{"formula": "MgSnGe2O6", "sg": "C2/c", "xc": "r2SCAN", "distance to the next valence band [eV]": 0.52}
{"formula": "KBiCu2Cl6", "sg": "R-3", "xc": "r2SCAN+rVV10", "distance to the next valence band [eV]": 0.00}
{"formula": "K2InSi4O10(OH)", "sg": "P2_1/m", "xc": "r2SCAN", "distance to the next valence band [eV]": 0.00}
{"formula": "Ba3ScSb3", "sg": "P2_1/c", "xc": "r2SCAN+rVV10", "distance to the next valence band [eV]": 0.00}
{"formula": "Sr5TeSe4", "sg": "I4/m", "xc": "r2SCAN+rVV10", "distance to the next valence band [eV]": 0.00}
{"formula": "Li2MgGeO4", "sg": "Pmn21", "xc": "r2SCAN", "distance to the next valence band [eV]": 0.00}
{"formula": "Rb2Pt3Te4", "sg": "Fmmm", "xc": "r2SCAN+rVV10", "distance to the next valence band [eV]": 0.42}
{"formula": "KMgAlSb2", "sg": "C2/m", "xc": "r2SCAN+rVV10", "distance to the next valence band [eV]": 0.00}